Simulation summary

| Compound | Symmetry | Method | net magnetic moment μ [μB per atom] |
|---|---|---|---|
| monoclinic YbFeGe | C2/m | r2SCAN | 0.0 |
| monoclinic K2PbCuCl6 | P21/c | r2SCAN+U+rVV10 | 0.0 |
| NaMgRuCl6 | P-31c | r2SCAN | 0.0 |
| tetragonal Cs3PtO4 | I4/mmm | r2SCAN | 0.0 |